DFT results

crystal; space group; case; theory; remark; result
TiFeNiAl; F-43m; +1.5% biaxial strain in the (001) plane; HSE06; doubtful; "electronic DOS in a window of about ±0.2 eV centered on the Fermi energy 0.220 states/eV per atom; spin polarisation of the electronic states near the Fermi level 78.93 %; maximum local spin moment 1.716 μ_B"
C49-TiSi2; -; +1% biaxial strain in the (100) plane; HISS; -; "electronic DOS in a window of about ±0.2 eV centered on the Fermi energy 0.185 states/eV per atom; energy difference ΔE with respect to the unstrained lattice 2.714 meV/atom; mean in-plane stress (negative in compression) 3.110 GPa"
L12 ZrAl3; -; at 6 GPa; LDA; -; "electronic DOS in a window of about ±0.2 eV centered on the Fermi energy 0.431 states/eV per atom; avg. Fermi velocity v_F 7.372 10⁵ m/s"
CaCu; Pm-3m; -; r2SCAN+rVV10; -; "electronic DOS in a window of about ±0.2 eV centered on the Fermi energy 0.707 states/eV per atom; avg. Fermi velocity v_F 6.476 10⁵ m/s; ħω_p (directional average) 6.591 eV; directionally averaged resistivity–mean free path product 8.697 10⁻¹⁶ Ω m²"
LaRhGe3; I4mm; -; r2SCAN; -; electronic DOS in a window of about ±0.2 eV centered on the Fermi energy 0.319 states/eV per atom
Fe2PtPd; P4/mmm; +2.4% biaxial strain in the (001) plane, other dimensions held; HISS; doubtful: it relaxed to a cell whose proportions differ from the given one's by over 8%; "electronic DOS in a window of about ±0.2 eV centered on the Fermi energy 0.252 states/eV per atom; spin polarisation of the electronic states near the Fermi level -44.26 %; maximum local spin moment 3.628 μ_B; energy difference ΔE with respect to the unstrained lattice 15.59 meV/atom; mean in-plane stress (negative in compression) 6.836 GPa"
InGaSb2; P2/m; on the lattice of InAuSb2; r2SCAN; -; electronic DOS in a window of about ±0.2 eV centered on the Fermi energy 0.526 states/eV per atom
HfTi2Si6; C222; -; r2SCAN; -; electronic DOS in a window of about ±0.2 eV centered on the Fermi energy 0.372 states/eV per atom